{"compound": "Ti2ZrHfN4", "space_group": "P4mm, no. 99", "system": "Pb_Ti center (site 2 of 2), 1 in 8", "method": "r2SCAN+SOC", "density of states within about 0.4 eV of the Fermi level [states/eV per atom]": 0.345}
{"compound": "TaHfS2Se2", "space_group": "C2/m, no. 12", "system": "Br_S center, 1 in 12", "method": "HSE06+D3(BJ)", "density of states within about 0.4 eV of the Fermi level [states/eV per atom]": 0.186}
{"compound": "NiAs-type SnPt", "space_group": "P63/mmc, no. 194", "system": "As_Sn center, 1 in 24", "method": "GGA-PBEsol", "density of states within about 0.4 eV of the Fermi level [states/eV per atom]": 0.339}
{"compound": "cubic perovskite FeSrO3", "system": "neutral V_O center, 35-atom cell", "method": "r²SCAN", "density of states within about 0.4 eV of the Fermi level [states/eV per atom]": 0.182, "spin polarisation near the Fermi level [%]": -8.87, "net spin moment of the cell [μB]": 29.04, "largest spin moment on one atom [μB]": 3.585}
{"compound": "GaNiTa", "space_group": "P31m, no. 157", "system": "Sn_Ga center, 1 in 9", "method": "r²SCAN", "density of states within about 0.4 eV of the Fermi level [states/eV per atom]": 0.558}
{"compound": "ZrPtIn", "space_group": "F-43m", "system": "Co substituting for Pt, 1 in 8", "method": "HSE", "remark": "doubtful: the average over energy may be far from the value at the Fermi level itself, and can even change the other way", "density of states within about 0.4 eV of the Fermi level [states/eV per atom]": 1.008}
{"compound": "Pt2CaB2C", "space_group": "I4/mmm, no. 139", "system": "neutral V_C center, 30-atom cell", "method": "HSE", "density of states within about 0.4 eV of the Fermi level [states/eV per atom]": 0.147}
{"compound": "Sc3Cu2Al7", "space_group": "C2/m", "method": "GGA-PBEsol", "density of states within about 0.4 eV of the Fermi level [states/eV per atom]": 0.418}
{"compound": "V5Se4", "space_group": "I4/m", "system": "Si substituting for V (12-fold site), 20% Si", "method": "mTASK", "density of states within about 0.4 eV of the Fermi level [states/eV per atom]": 0.547}
{"compound": "Al5Ni3Ru2", "space_group": "Cmmm, no. 65", "method": "revTPSS", "density of states within about 0.4 eV of the Fermi level [states/eV per atom]": 0.433}
{"compound": "Pd5YMgP2", "space_group": "P4/mmm, no. 123", "system": "Co_Pd center (14-fold site), 1 in 20", "method": "r2SCAN+rVV10", "density of states within about 0.4 eV of the Fermi level [states/eV per atom]": 0.289, "spin polarisation near the Fermi level [%]": -2.78, "net spin moment of the cell [μB]": 1.746, "largest spin moment on one atom [μB]": 1.986}
{"compound": "InPt2Ba5", "space_group": "Fmmm, no. 69", "system": "neutral V_Ba center (14-fold site), 32-atom cell", "method": "HSE", "density of states within about 0.4 eV of the Fermi level [states/eV per atom]": 0.572}
{"compound": "In4Pd2Sc3", "space_group": "P-6, no. 174", "system": "neutral Sc_In center (9-fold site), 27-atom cell", "method": "GGA-PBEsol", "density of states within about 0.4 eV of the Fermi level [states/eV per atom]": 0.606}
{"compound": "SnAsTe3", "system": "Al_As center in a sheet, 1 in 7", "method": "GGA-PBEsol", "density of states within about 0.4 eV of the Fermi level [states/eV per atom]": 0.427}
{"compound": "Al3Ru6Ta2Ti", "space_group": "P-3m1, no. 164", "system": "neutral V_Ru center (next to 4 Al and 4 Ta), 36-atom cell", "method": "r²SCAN", "density of states within about 0.4 eV of the Fermi level [states/eV per atom]": 0.451}
{"compound": "ZnAg6Ca2", "space_group": "P-3m1, no. 164", "method": "r2SCAN+rVV10", "density of states within about 0.4 eV of the Fermi level [states/eV per atom]": 0.342}
{"compound": "rutile VO2", "system": "H_O center, 1 in 16", "method": "HSE", "density of states within about 0.4 eV of the Fermi level [states/eV per atom]": 0.013, "net spin moment of the cell [μB]": 9, "largest spin moment on one atom [μB]": 1.559}
{"compound": "Ge9C", "space_group": "Cm", "method": "HSE03", "density of states within about 0.4 eV of the Fermi level [states/eV per atom]": 0.038}
{"compound": "PtFeTi2", "space_group": "P4/mmm, no. 123", "system": "Sc_Ti center, 1 in 16", "method": "r2SCAN+SOC", "density of states within about 0.4 eV of the Fermi level [states/eV per atom]": 0.812}
{"compound": "CuCo3LaC", "space_group": "P6/mmm, no. 191", "method": "LDA", "density of states within about 0.4 eV of the Fermi level [states/eV per atom]": 0.936}
{"compound": "MoTa2Se4Te2", "space_group": "P3m1, no. 156", "system": "Cl_Te center (site 2 of 2), 1 in 8", "method": "optB86b-vdW", "remark": "doubtful: the cells may differ in a second way, such as a distortion that only some of them made, so their differences needn't come from the stated change", "density of states within about 0.4 eV of the Fermi level [states/eV per atom]": 0.553}
{"compound": "Ti2C", "space_group": "P-3m1, no. 164", "system": "neutral C_i center, 27-atom cell", "method": "r2SCAN+rVV10", "density of states within about 0.4 eV of the Fermi level [states/eV per atom]": 0.638}
{"compound": "HfTa2Nb2", "space_group": "R-3m", "method": "HSE", "density of states within about 0.4 eV of the Fermi level [states/eV per atom]": 1.096}
{"compound": "Mo5Ge3C", "space_group": "P63/mcm, no. 193", "system": "N_C center, 1 in 4", "method": "HSE", "density of states within about 0.4 eV of the Fermi level [states/eV per atom]": 0.499}